| Formula | Space group | Case | Method | Cell volume per atom [Å3/atom] |
|---|---|---|---|---|
| WS3 | Pm-3m | - | DFT-LDA | 24.5 |
| AuGaSbCl | R3m | pressurized to 1.5 GPa | PET-OMat-S (machine-learned potential) | 24.9 |